TaO(AsO4) [Cc] by TASK → theoretical energy gap 4.87 eV
AgGaSnSiP4 [P-42c] by HSE06 → theoretical energy gap 1.01 eV
FeSeS [P213] by r2SCAN+rVV10 → theoretical energy gap 0.60 eV
zircon-type titanium orthosilicate by r2SCAN+U → theoretical energy gap 3.20 eV
BaPdP2O7 [Pnma] by HSE06 → theoretical energy gap 2.66 eV
Y3ScO6 [R-3] by HSE06 → theoretical energy gap 6.23 eV
Sr3CaB8O16 [P-1] by G0W0 with spin-orbit coupling → theoretical energy gap 8.77 eV
Tl6TeO12 [R-3] by r2SCANh → theoretical energy gap 0.75 eV
Li3SeF [Pm-3m] by HSE06 → theoretical energy gap 5.04 eV
Zn2OSe [I-42d] by HSE06 → theoretical energy gap 1.76 eV
PtGeS [Pca21] by an optimally tuned hybrid with spin-orbit coupling → theoretical energy gap 1.30 eV
BSO4F [P3] by HSE06 → theoretical energy gap 8.97 eV
Ba3Ta2O5N2 [Cmc21] by r2SCANh → theoretical energy gap 2.52 eV
Cs2Tl2PdSn2Te9 [P42/mcm] by HSE06 → theoretical energy gap 1.22 eV
C8H8BNF2 [P21] by HSE06 → theoretical energy gap 2.12 eV
Mg16Cr3S19 [R3] by r²SCAN → theoretical energy gap 0.37 eV
Be2Ga4Sn2SiO14 [P21] by HSE06 → theoretical energy gap 4.65 eV
Co2AlB2 [Cmmm] by r²SCAN → theoretical energy gap 0.00 eV
KGeNbO5 [P-1] by HSE06 → theoretical energy gap 4.75 eV
K8Bi3Ta5O24 [Pm-3m] by r²SCAN → theoretical energy gap 1.07 eV
Co4RuBe20Al4Si [R3m] by r²SCAN → theoretical energy gap 0.53 eV
Cs2PbGe [P-42c] by HSE06 → theoretical energy gap 1.30 eV
Zr4TaN7 [C2] by HSEsol → theoretical energy gap 0.70 eV
GaSbSeS2 [Cmc21] by optB88-vdW → theoretical energy gap 1.23 eV
LiBeSb [P63mc] by HSE06 → theoretical energy gap 1.34 eV
GaGe2Si4As [I-42m] by HSE06 → theoretical energy gap 1.00 eV
Li3ScTi4Co2Ni3Ge5 [C2] by HSE06 → theoretical energy gap 1.15 eV
LaBO3 (lanthanum borate) [Cc] by HSE06 → theoretical energy gap 6.17 eV
InAsTe3 [R3m] by HSEsol → theoretical energy gap 0.38 eV
Cd3ZnSn4As8 [P-4] by rev-vdW-DF2 → theoretical energy gap 0.00 eV
BONH2 [Pna21] by an optimally tuned hybrid → theoretical energy gap 8.83 eV
BiMgVO5 [P21/c] by HSE06 → theoretical energy gap 4.48 eV